{"formula": "Sr2TiRuO6", "sg": "I4/m", "case": "neutral vacancy on the oxygen sublattice (V_O) (site 2 of 2), 30-atom supercell", "xc": "DFT (PBE)", "density of states within about 0.4 eV of the Fermi level [states/eV per atom]": 0.542}
{"formula": "TaWGe2Si2", "sg": "Cm", "xc": "r2SCAN meta-GGA", "density of states within about 0.4 eV of the Fermi level [states/eV per atom]": 0.241, "energy of mixing from WGeSi and TaGeSi in the Cm structure [meV/atom]": 0.498}
{"formula": "AlGa", "sg": "P4/mmm", "xc": "DFT (PBE)", "density of states within about 0.4 eV of the Fermi level [states/eV per atom]": 0.400}
{"formula": "WMoC2", "sg": "Pmm2", "case": "neutral vacancy on the carbon sublattice (V_C) (next to 4 Mo and 2 W), 32-atom supercell", "xc": "r2SCAN meta-GGA", "remark": "doubtful", "density of states within about 0.4 eV of the Fermi level [states/eV per atom]": 0.235}
{"formula": "TaNbW2C4", "sg": "P3m1", "case": "neutral vacancy on the tungsten sublattice (V_W) (site 1 of 2), 32-atom supercell", "xc": "DFT (PBE)", "density of states within about 0.4 eV of the Fermi level [states/eV per atom]": 0.229}
{"formula": "HfTiSi4", "sg": "Amm2", "case": "neutral vacancy on the titanium sublattice (V_Ti), (010) biaxial strain ε = -2.4% (indexed on the ordered crystal's axes), 30 atoms per cell", "xc": "DFT-LDA", "density of states within about 0.4 eV of the Fermi level [states/eV per atom]": 0.262}
{"formula": "Nb4C2PS", "sg": "P-6m2", "case": "neutral S vacancy, under +2.4% of biaxial strain in the (0001) plane, 32-atom cell", "xc": "r2SCAN meta-GGA", "density of states within about 0.4 eV of the Fermi level [states/eV per atom]": 0.383}
{"formula": "TiMo2", "sg": "Fmmm", "xc": "r2SCAN meta-GGA", "density of states within about 0.4 eV of the Fermi level [states/eV per atom]": 0.933}